First-principles data

Formula & Symmetry & Case & Theory & Result \\
\hline
Ti$_{2}$AlC (titanium aluminum carbide) & P6$_{3}$/mmc & V_Al–B complex, B with 4 Al and 4 Ti neighbors & r2SCAN & nearest B–Al separation 2.50 Å; nearest B–Ti separation 2.66 Å; off-center displacement of B from the vacancy at the nearest ideal Al site 0.67 Å \\
Al$_{3}$Sc intermetallic & Pm$\bar{3}$m & V_Al–B complex, B with 4 Al and 4 Sc neighbors & r2SCAN & nearest B–Al separation 2.38 Å; nearest B–Sc separation 2.87 Å; off-center displacement of B from the vacancy at the nearest ideal Al site 0.69 Å \\
Al & Fm$\bar{3}$m & Ti_Al-B_i pair, 108-site supercell, pair separation 3.18 Å, 3 common host neighbors, B coordinated by 6 Al & r2SCAN & nearest B–Al separation 2.11 Å \\